{"formula": "KHfCl3", "sg": "#194", "xc": "DFT-r2SCAN", "density [g/cm³]": 4.175, "mean distance to the nearest neighbour [Å]": 2.770, "lattice constant a [Å]": 7.449, "lattice constant c [Å]": 5.362, "mean distance from the Hf site to its 8 nearest neighbours [Å]": 2.634}
{"formula": "AgCuAl", "sg": "Imma", "xc": "DFT-r2SCAN", "density [g/cm³]": 7.563, "mean distance to the nearest neighbour [Å]": 2.596, "lattice constant a [Å]": 4.896, "lattice constant b [Å]": 5.166, "lattice constant c [Å]": 6.889, "mean distance from the Ag site to its 16 nearest neighbours [Å]": 2.952}